First-principles data

r2SCAN gives triclinic ZnGa<sub>2</sub>TeS<sub>3</sub> (#1) a highest infrared-active longitudinal optical mode frequency of 376 cm^-1.